First-principles data

DFT (r2SCAN) gives an O atom (bonded to 1 In, 2 Ga and 1 Zn; 2.71 Å from the defect) at an O vacancy holding one H (charge -1; as H on metal; the missing O was bonded to 1 In, 1 Ga and 2 Zn; nearest metals Ga at 1.7 Å, Zn at 1.9 Å, In at 2.4 Å, Zn at 2.5 Å and Ga at 3.5 Å) in amorphous InGaZnO4 (cooled at 3 K/ps) (remark: such values missed their lab check; a learned potential made the glass; it may ionize in a larger cell; metals trap two of the electrons, and in HSE06 such forms are almost never as stable as charge +1) a quadrupole coupling C_Q of ¹⁷O of -4.17 MHz and a field-gradient asymmetry η of 0.43.